First-principles data

Calculations on Pb2In2STe4 [R3m] (on the lattice of Pb2Bi2STe4) with rVV10 yield a lowest zone-center optical phonon frequency (negative if imaginary) of -31.42 1/cm.
Calculations on TiRhZn [P3̄m1] with r2SCAN meta-GGA yield a formation energy of -0.64 eV/atom.
Calculations on Ti3InGa2 [P4/mmm] with PET-OMAD-S (machine-learned potential) yield a formation energy of -0.42 eV/atom.
With rVV10, we obtain for Ta2CSe2 [R-3m] a compression modulus of 67 GPa.